DFT results

## monostrontium ruthenate (SrRuO3) [C2221], K substitutional on Sr (10-fold site), 1 of 8 replaced
vdW-DF results
remark: doubtful: it includes the strain energy of another functional's geometry
energy of substitution: 3.00 eV

## Nb3WSi2C6 [P3m1], Sn substituting for Si (site 1 of 2), 1 in 6
r2SCAN results
lattice constant a: 3.269 angstrom
unit-cell edge length c: 16.85 angstrom
doped-site bond distance d_avg, averaged over the 4 nearest neighbours: 2.209 angstrom
volumetric strain based on volume per atom: 2.250 %

## PtNiZn3 [C2/c]
r2SCAN results
computed E_gap: 0.00 eV

## stannite CZGeSe [I-42m], Co substitutional on Cu, 1 of 8 replaced
PBEsol+DMFT results
largest screened d-shell local moment in the paramagnetic phase: 1.922 μ_B
largest equal-time local magnetic moment of any d shell: 1.995 μ_B

## CuAl2-type Ta2Ni [I4/mcm], Mg substituting for Ta, 1 in 16
WC results
near-Fermi-level density of states (DOS, window half-width ≈ 0.4 eV): 0.921 states/eV per atom

## BaSc2S3 [P-3m1]
PBEsol results
remark: without LO-TO splitting
top zone-centre optical mode: 313 cm-1

## Sr3Al2Sn4(010) surface [C2/m], 6.8 Å thin film
v2-sregTM results
near-Fermi-level density of states (DOS, window half-width ≈ 0.2 eV): 0.406 states/eV per atom

## ordered K0.25Na1.75O [P3m1]
HSE06 results
average volume per atom: 20.5 Å3/atom

## ordered Sr0.75Ca0.25S [P4/mmm]
HSE06 results
computed maximum bandgap in the neighbourhood of the Fermi energy: 3.440 eV
computed highest occupied to lowest unoccupied eigenvalue gap: 3.440 eV

## Y5PtSe4(100) surface [I4/mmm], 8.0 Å thin film
PBEsol results
specific surface energy: 1.12 J/m^2

## La2CoCuC [P4/mmm]
r2SCAN results
near-Fermi-level density of states (DOS, window half-width ≈ 0.4 eV): 0.554 states/eV per atom

## Fe4Co4Ni5 [I4/m]
PBEsol results
polycrystalline shear wave velocity: 3.296 km s⁻¹
θ_D from the mean sound velocity: 498.4 K